Simulation summary

* low-density a-InGaZnO<sub>4</sub> model with ρ = 4.75 g·cm⁻³, In atom (bonded to 4 O and 1 H; to 5 O without the defect; 2.15 Å from the defect) at an O vacancy holding one H (charge +1; as H on metal; the missing O was bonded to 2 In and 1 Ga; nearest metals Ga at 1.8 Å, In at 2.3 Å, In at 2.7 Å, Zn at 3.2 Å and In at 3.5 Å): r²SCAN (remark: not checked against measurements; a learned potential made the glass; without the cell's charged background, about 0.2 eV higher per unit of positive charge; with the core hole its sign may differ) initial-state contribution to the In 1s binding energy shift from the average over In atoms in the defect-free film 0.86 eV, defect-induced initial-state shift in the In 1s binding energy of the same atom 0.82 eV